Calculated properties

SrGe2Br6 in C2/m / HSE06 / calculated band gap 3.3 eV
InScYN<sub>3</sub> in I4mm / PBEsol / bulk modulus 178 GPa
TiO<sub>2</sub> (titanium(IV) oxide) in Pa-3, on the lattice of GeO2 / PBEsol / mean electronic relative permittivity 9.559 / long-wavelength refractive index (mean over directions) 3.092 / birefringence (extraordinary less ordinary index) 0.000 [experiment: unstrained TiO2 (phase not stated): refractive index = 2.7 (at 632 nm, 298 K); unstrained TiO2 (rutile, P42/mnm): electronic permittivity = 7 (single crystal, direction not clearly stated), size of the birefringence = 0.287 (mean value)]
ScY<sub>3</sub>Mg<sub>2</sub> in P4/mmm, -1.5% uniaxial strain along [100] / r2SCAN / volume 28 Å³ per atom
Sn<sub>2</sub>HgMgAs<sub>3</sub>P in P1 / HSE06 / energy of formation -0.2 eV per atom
Cu<sub>6</sub>MoTi in P4/mmm / PBEsol / density 8.604 g/cm³ / mean distance to the nearest neighbour 2.560 Å / lattice constant a 4.419 Å / lattice constant c 5.190 Å / mean distance from the Cu site to its 12 nearest neighbours 2.661 Å
PdFr<sub>2</sub>H<sub>6</sub> in Fm-3m, at 4 GPa / r2SCAN / static permittivity 5
Y<sub>3</sub>In<sub>2</sub>Sc<sub>2</sub>N<sub>7</sub> in R3m / optPBE-vdW / mean electron mass 0.47 electron masses
Li<sub>2</sub>KSbSeS<sub>3</sub> in Cm / PBEsol / bulk modulus 26 GPa
wurtzite zinc monoselenide, +1% biaxial strain in the (11-20) plane / DD-RSH-CAM / calculated band gap 2.8 eV [experiment: unstrained ZnSe (wurtzite, P63mc): band gap = 2.8 eV (300 K, direct)]
LaNiO2 in P4/mmm, -1% biaxial strain in the (100) plane / PBEsol / net moment 0.0 μB per atom
MgAg2PbSe4 in I-42m / MACE-MPA-0 (machine-learned potential) / bulk modulus 42 GPa